Crystal	Case	Method	Remark	Result
missing O atom with N added, near the boundary of amorphous HfO2 on amorphous SiO2	5.5 Å into the amorphous HfO2 from interface 1	r2SCAN	one site in one model; a lower structure may be missing; the passivant doesn't stay bonded at the defect; includes a wider rearrangement of the stack; an unsure charge correction; not checked against measurements	N binding energy with EF at the valence band edge of a-HfO2 (free-atom reference, positive = bound) 6.12 eV
an O vacancy with added N near the interface of Al2O3 on 4H-SiC(0001)	0.8 Å into the amorphous Al2O3 from interface 1, the Si face, (0001), of 4H-SiC against Al2O3	r2SCAN	one site in one model; a lower structure may be missing; not checked against measurements	binding energy with respect to free atomic nitrogen (positive when bound) for EF at the valence band edge of 4H-SiC 4.56 eV
O vacancy with added N near the SiO2/Si(001) interface (model 3)	0.3 Å into the Si from interface 1	r2SCAN	one site in one model; not checked against measurements	energy required to remove the N atom to a free neutral atom at fixed defect charge 0 5.76 eV; binding energy Eb with respect to a free N atom (EF at Si mid-gap, Eb > 0 if bound) 5.94 eV; binding energy referenced to a single N atom in vacuum (n-type limit with EF at the Si CBM, positive for exothermic binding) 6.32 eV
near-interface V_O–N defect in the o-Hf0.5Zr0.5O2(100)/a-Al2O3 stack	0.0 Å into the amorphous Al2O3 from interface 1	r2SCAN	one site in one model; not checked against measurements	energy required to remove the N atom to a free neutral atom at fixed defect charge +1 4.09 eV; energy required to remove the N atom to a free neutral atom at fixed defect charge 0 6.38 eV; energy required to remove the N atom to a free neutral atom at fixed defect charge -1 9.14 eV; binding energy (positive if bound) relative to a free N atom (Fermi level at the CBM of orthorhombic Hf0.5Zr0.5O2) 9.10 eV